Computed values

## ScSbSe3 [P21/m], -0.8% biaxial strain in the (001) plane
HSE06+D3 results
atomic volume: 26.3 Å³/atom

## CH6F6N3As [R-3m, No. 166]
r2SCAN+D3(BJ) results
atomic volume: 9.4 Å³/atom

## CuPt4Co3 [P4/mmm, No. 123]
r2SCAN results
atomic volume: 13.4 Å³/atom

## V4Ti [Fmmm, No. 69]
PBEsol results
atomic volume: 13.6 Å³/atom

## MoP2 [C2/m]
r2SCAN results
atomic volume: 14.6 Å³/atom

## SnAg4SiS6 [Cm, No. 8]
HSE06 results
atomic volume: 23.0 Å³/atom

## Ni2LaSiN [Cmcm, No. 63]
r2SCAN results
atomic volume: 14.1 Å³/atom

## Ti3Pt2Si4 [P3m1, No. 156]
r2SCAN+rVV10 results
atomic volume: 16.4 Å³/atom

## Mo2CrNbC2N2 [P-3m1, No. 164], ε_[11-20] = -1.5%, uniaxial
r2SCAN results
atomic volume: 9.9 Å³/atom

## NiAs-type beryllium selenide, P = 8 GPa
HISS results
atomic volume: 13.6 Å³/atom

## Al7AsSb6 [I-4m2, No. 119]
HSE06 results
atomic volume: 28.4 Å³/atom

## Ni6Sc2B [Fm-3m, No. 225], ε_[110] = +0.8%, uniaxial
HSE06 results
atomic volume: 11.7 Å³/atom

## cubic perovskite potassium manganese chloride, ε_biax = -2% in the (111) plane
MACE-MPA-0 (machine-learned potential) results
atomic volume: 25.1 Å³/atom

## In6PtSr [P4/mmm, No. 123]
PBEsol results
atomic volume: 25.4 Å³/atom

## Al6AsP5 [Cm, No. 8], ε_[001] = -2%, uniaxial
PBEsol results
atomic volume: 20.7 Å³/atom

## AlSc2Y3N6 [Pmm2, No. 25]
MACE-MPA-0 (machine-learned potential) results
atomic volume: 12.8 Å³/atom

## CdGe2ZnO4 [Imm2, No. 44]
r2SCAN+rVV10 results
atomic volume: 13.6 Å³/atom

## Zn2BaO3 [Immm, No. 71]
PBEsol results
atomic volume: 13.1 Å³/atom

## CuCaAs [P-6m2, No. 187]
r2SCAN results
atomic volume: 20.2 Å³/atom

## IrFeN4 [P21212, No. 18]
r2SCAN results
atomic volume: 8.3 Å³/atom

## Al4CoNi2 [P4/mmm, No. 123]
MS1 results
atomic volume: 13.1 Å³/atom

## Al3Co4W [I4/mmm, No. 139]
r2SCAN results
atomic volume: 12.0 Å³/atom

## Au6NiPd [I4/mmm, No. 139], ε_biax = +1% in the (001) plane
PBEsol results
atomic volume: 15.9 Å³/atom

## WNbCN [Pm, No. 6], ε_biax = -0.5% in the (001) plane
r2SCAN results
atomic volume: 12.8 Å³/atom

## SnHfS3Se [Cm, No. 8], ε_[010] = -1.6%, uniaxial
r2SCAN+D3(BJ) results
atomic volume: 23.5 Å³/atom

## CuFeSi [Cmcm, No. 63], P = 8 GPa
PBEsol results
atomic volume: 10.7 Å³/atom

## CuZnGa2 [Cmcm], -1% biaxial strain in the (010) plane
PBEsol results
atomic volume: 14.9 Å³/atom

## Au2ScYSi2 [P3m1, No. 156]
mBEEF results
atomic volume: 18.9 Å³/atom

## Ba2FeTaO6 (barium iron tantalate) [P4/mmm, No. 123], ε_biax = +1.6% in the (001) plane
BLYP results
remark: not the ground state
atomic volume: 14.6 Å³/atom

## AlRbS2 [Immm, No. 71]
PET-OMat-S+D3(BJ) (machine-learned potential) results
atomic volume: 27.8 Å³/atom

## CH4N2Se [P-421m], +1% biaxial strain in the (001) plane
HSE06+D3 results
atomic volume: 14.2 Å³/atom

## TaWRhNi5 [Amm2]
MACE-MPA-0 (machine-learned potential) results
atomic volume: 12.6 Å³/atom